Computed values

YIn3N4 (R-3m)
functional: MACE-MPA-0 (machine-learned potential)
lowest Γ-point phonon frequency excluding acoustic modes (imaginary reported as negative): 73.59 1/cm